{"formula": "monoclinic Y₄GaTeSe₂", "sg": "P2/m, monoclinic", "case": "Al at the Ga position, 1 in every 4 substituted", "xc": "r²SCAN+rVV10", "electronic DOS in a window of about ±0.4 eV centered on the Fermi energy [states/eV per atom]": 0.358}
{"formula": "orthorhombic yttrium gold telluride Y₇Au₂Te₂", "sg": "Imm2, orthorhombic", "case": "Se at the Te position (8-fold site), 1 in every 6 substituted", "xc": "r²SCAN+SOC", "electronic DOS in a window of about ±0.4 eV centered on the Fermi energy [states/eV per atom]": 0.832}
{"formula": "HfMoCr4", "sg": "F-43m", "case": "Zr substituting for Hf, 1 in 4", "xc": "optB86b-vdW", "electronic DOS in a window of about ±0.4 eV centered on the Fermi energy [states/eV per atom]": 1.127}
{"formula": "rhombohedral intermetallic Zn₃Al₃Ga₂", "sg": "R-3m, rhombohedral", "xc": "WC", "electronic DOS in a window of about ±0.4 eV centered on the Fermi energy [states/eV per atom]": 0.326}